Ba6PtP [C2/m] by r²SCAN+rVV10 → elastic constant (C44) 5.3 GPa, elastic constant (C55) 11.3 GPa, elastic constant (C66) 6.1 GPa, elastic constant (C15) -2.9 GPa, elastic constant (C25) 0.3 GPa, elastic constant (C35) -1.1 GPa